Simulation summary

[transition-state theory on HSE06-D3(BJ)//r2SCAN+rVV10] OH-terminated amorphous SiO2 (4.1 OH nm⁻²), reaction MeSH → SMe* + H* (by S-H scission, opening one of the surface's Si-O bonds; MeSH = methanethiol), 1.45 nm² cell, gas at 10 Pa (remark: r2SCAN+rVV10 missed its lab check on sticking probabilities; a lower path may exist; one patch of a glass that a learned potential made; the slab has a lower form; with estimated vibrations): log10 of the rate constant of the reaction from the adsorbed state in s⁻¹ (250 °C) = -5.0
[r2SCAN ΔSCF on HSE06 geometries] Si3N4/Al0.25Ga0.75N (polar faces), N atom (bonded to 1 Si at 1.91 Å and 3 Ga at 1.97 to 2.17 Å; 5.1 Å from the defect's centre; 0.6 Å into the Al0.25Ga0.75N from the interface at the N face (000-1) of Al0.25Ga0.75N) at an N vacancy (charge +3; 2.3 Å into the amorphous Si3N4 from the interface at the N face (000-1) of Al0.25Ga0.75N) in a stack (remark: atoms' shifts narrowly missed their lab check; one small model of the interface; includes a wider rearrangement of the stack): core-level N 1s binding-energy shift (relative to the mean line inside the Al0.25Ga0.75N without the defect) = 1.36 eV
[DFT-PBEsol] Sn substituting for Ni at the (110) twin boundary in MnP-type NiSi, one solute atom per 0.68 nm² (remark: not checked against measurements): segregation energy from a substitutional site in bulk NiSi (negative if bound) (most stable site) = -0.77 eV
[r2SCAN on r2SCAN+rVV10 geometries] unsupported 8-cation-layer HfO2 (-101) slab cleaved from the monoclinic P21/c phase, bare (remark: not checked against measurements): surface energy (mean of both faces) = 1.62 J/m2, energy relative to the bulk monoclinic (P21/c) phase = 437.3 meV per cation, magnitude of the difference between its faces' vacuum levels = 0.01 eV
[a mean-field microkinetic model on r2SCAN+rVV10//rev-vdW-DF2 (worse than guessing on published processes)] thermal ALD growth of RuSi by alternating exposure of Ru/Si-terminated CsCl-type RuSi(110) to Ru3(CO)12 and then SiH3CH3, doses: 10 Pa for 2 s then 100 Pa for 10 s, with 5 s purges (remark: this model missed its lab check; growth from the precursor alone may be false; the model has no sink for the precursor's carbon, so any that stays limits growth; saturation is unsure, as dense layers rebuild the surface; unlimited, CVD-like growth from an endless supply of gas, off the film's composition, with solid C favoured): net Ru growth per cycle (200 °C) = 79 atoms/nm², net Si growth per cycle (200 °C) = 0.37 atoms/nm², net Ru growth per cycle (300 °C) = 110 atoms/nm², net Si growth per cycle (300 °C) = 0.88 atoms/nm², net Ru growth per cycle (400 °C) = 330 atoms/nm², net Si growth per cycle (400 °C) = 64 atoms/nm²
[r2SCAN+rVV10] adsorbed rhenium cluster of 4 atoms on clean α-Al2O3(0001), lowest flat-lying form (remark: the flat form isn't level): shortest Re-Re distance within the cluster = 2.23 Å, shortest distance to a surface O atom = 2.14 Å, net Bader charge on the cluster = 0.01 e, net Hirshfeld spin moment on the cluster = 1.4 μB, adhesion energy against the free cluster frozen in this shape (positive if bound) = 6.91 eV
[DFT (r2SCAN)] added Mo atom in a-SiOCN (11% H), charge 0, mean over cells (remark: the glass is a bond-switching model): Bader charge of Mo (at the start of migration) = 1.01 e, net spin moment (at the start of migration) = 4 μB, distance from Mo to its nearest atom (at the start of migration) = 1.87 Å, strain energy of the glass (at the start of migration) = 4.50 eV
[HSE06 ΔSCF on r2SCAN+rVV10 geometries] amorphous InGaZnO4 with a surface OH density of 6.9 nm⁻², Si atom (bonded to 3 Cl and Si) of intact adsorbed Si2Cl6, coverage 0.86 per nm² (remark: its lab check passed, but had no case like this; one small patch, and a learned potential made the glass; the surface is metastable, as it has a lower form; at best metastable, as a reacted form is lower; a bond of the surface opens): core-level Si 2p3/2 binding energy (from the vacuum level of the adsorbate-free surface, calibrated to one measured line) = 107.34 eV
[a collision-limit estimate on CCSD(T)//PBE0-D3(BJ)] the gas-phase reaction GeF4(NHMe2) → GeF4 + HNMe2 (remark: not checked against measurements): log10 of an upper bound on the high-pressure rate constant in s⁻¹ (200 °C) = 8.0, log10 of an upper bound on the high-pressure rate constant in s⁻¹ (300 °C) = 9.8, log10 of an upper bound on the high-pressure rate constant in s⁻¹ (400 °C) = 11.0
[DFT (r2SCAN)] a-In2O3:O_i, at a site where it rests at charge 0 as a peroxide ion, with O bonded to In at 2.15 Å, In at 2.40 Å, and O bonded to In at 2.20 Å, In at 2.23 Å, In at 2.26 Å (remark: a learned potential made the glass; not checked against measurements, and a related check on crystals missed; the RPA puts such levels lower in energy; one site in one model): transition level below conduction band (0/-2) = 0.42 eV
[rev-vdW-DF2] subsurface H_i beneath Al/Sc-terminated Al3Sc(111), 1.1 H atoms/nm², most stable site 2.15 to 4.3 Å deep (remark: this method missed its lab check on pure metals): absorption energy (H taken from gaseous ½ H2, negative if exothermic) = 0.41 eV, energy relative to H on the surface = 0.87 eV
[r2SCAN on rescaled PBEsol geometries] Pt (platinum) [Fm-3m], free-standing (111) slab, 2.26 nm thick,, 10 atomic layers, 300 K, current along [1-21] (remark: not checked against measurements): ballistic conductance per width = 52.1 G₀/nm, ballistic conductance per cross-sectional area = 1.77 ×10¹⁵ S/m², ratio to the bulk's ballistic conductance per area = 0.860, ratio to the bulk's conductivity (at the same constant relaxation time) = 0.730
[PBEsol on r2SCAN geometries] Y substituted at the Ta position in non-crystalline Ta4N5, mean over sites (remark: not checked against measurements; a learned potential made the glass): substitution energy (against bulk Y and bulk Ta) = -0.81 eV
[ωB97X-D3(BJ)] gaseous TiCl4(AsH3)⁻, doublet, anion of: (arsine)tetrachlorotitanium: largest Cl-Ti-Cl angle = 121 degrees
[ωB97M-V/C-PCM//B3LYP-D4] breaking of the Si–N bond by an aqueous OH⁻ ion in a Si(OSiH3)2(OH)-NHSiH3 cluster representing silicon oxynitride, 3 further explicit waters, etchant at 1 mol/L, associative path (remark: this method missed its lab check; ωB97M-V's Si-N barriers are far below those from measured etch rates): Gibbs energy barrier at 25 °C (largest rise from the reactants or any minimum reached first) = 43.6 kJ/mol, log10 of the Eyring rate per bond in s⁻¹ (25 °C, 1 mol/L of etchant) = 5.2
[RPBE on rescaled rev-vdW-DF2 geometries] N at a subsurface interstitial site of Al(111), 2.0 N atoms/nm², most stable site 2.15 to 4.3 Å deep (remark: the same calculation in rev-vdW-DF2 missed its lab check on pure metals): absorption energy (N taken from gaseous NH3 minus 3/2 H2, negative if exothermic) = 0.41 eV, energy relative to N on the surface = 0.30 eV
[rev-vdW-DF2 on r2SCAN+rVV10 geometries] a-SiCN:H with 21 at.% H (modeled as Si46N32C26H28), one H2 molecule, at one cell's lowest site, centred 2.16 Å from the nearest atom of the undisturbed glass, closest contact H to H 2.15 Å (remark: not checked against measurements; the glass is a bond-switching model; for the intact gas, which may also react with the glass): solution energy (from the free gas, negative if bound) = -0.19 eV
[transition-state theory on PBE0-D3(BJ) on r2SCAN+rVV10 geometries] amorphous Si36O75H6 cell representing SiO2 with one OH per six silicon atoms, one N2 molecule (remark: not checked against measurements; the glass is a bond-switching model; uncertain by an order of magnitude or more; a real film may be far more permeable; in some cells the top is approximate, as no saddle converged, or the barrier is only a lower bound for its path): log10 of the permeability in mol/(m s Pa) (dilute gas, 25 °C, median over 5 cells) = -29.8, log10 of the permeability in mol/(m s Pa) (dilute gas, 200 °C, median over 5 cells) = -24.2, log10 of the permeability in mol/(m s Pa) (dilute gas, 400 °C, median over 5 cells) = -21.3
[transition-state theory on rev-vdW-DF2//r2SCAN+rVV10] bare Cu(111) surface, reaction [C2H5O]* + Hf(MeCp)2Me(OMe) → Me* + [C2H5O]Hf(MeCp)2(OMe) (Hf(MeCp)2Me(OMe) = methoxo(methyl)bis(methylcyclopentadienyl)hafnium) at a full inhibitor layer of ethanol (bound by EtOH → C2H5O* + ½ H2; 4.7 per nm²), less one molecule per cell,, 1.48 nm² cell, gas at 10 Pa (remark: not checked against measurements; a higher saddle may lie on the way; an unconfirmed saddle; with estimated vibrations): Arrhenius activation energy of the reaction from the adsorbed state (250 °C) = 1.06 eV, log10 of the rate constant of the reaction from the adsorbed state in s⁻¹ (250 °C) = 1.4, log10 of the reverse rate constant in s⁻¹ (250 °C) = -3.2, log10 of the reaction probability per collision (250 °C) = -10.9
[r2SCAN+rVV10] pristine Ru(0001), surface Ru atom (bonded to 9 Ru, and to I of the adsorbate; level with the adsorbate-free surface's top heavy atom; one of 9 alike) beside reacted TiI4 (split into I3Ti (on Ru) and I (on Ru)), coverage 0.99 per nm² (remark: other products may be lower): shortest bond length Ru-Ru = 2.57 Å, longest bond length Ru-Ru = 2.73 Å, bond length Ru-I (to the adsorbate) = 2.81 Å
[PW6B95-D3(BJ)//ωB97X-D3(BJ)] gas-phase reaction Rh(CH2CHCH2)(CO)2 + CH3OH → Rh(CH3O)(CO)2 + CH3CHCH2 (remark: the same calculation in ωB97M-V missed its lab check on transition metals' reaction enthalpies): reaction enthalpy at 298 K = 105.4 kJ/mol
[rev-vdW-DF2] elementary step H2O* + * → OH* + H* on Ir(111) (remark: not checked against measurements): reaction energy (each species adsorbed separately) = 0.23 eV
[optB88-vdW//r2SCAN+rVV10] Si0.5Ge0.5(100)-(2×1):Cl (1 Cl per dimer atom), SiH2Cl2 adsorbed, 1.22 nm² cell (remark: not checked against measurements; one random arrangement of the alloy): molecular adsorption energy (negative if bound) = -0.33 eV
[hybrid DFT (HSE06)] Hf2InC MAX phase [P63/mmc], r2SCAN structure: product ρλ of resistivity and mean free path (constant mean free path, along a) = 15.3 ×10⁻¹⁶ Ω m², product ρλ of resistivity and mean free path (constant mean free path, along c) = 65.3 ×10⁻¹⁶ Ω m², product ρλ of resistivity and mean free path (constant mean free path, from the conductivity's mean over directions) = 20.6 ×10⁻¹⁶ Ω m²